Within r²SCAN, TcOs2Al3Ge2 (space group P4/mmm, no. 123) is found to have a shear modulus of 143 GPa and a Young's modulus of 350 GPa.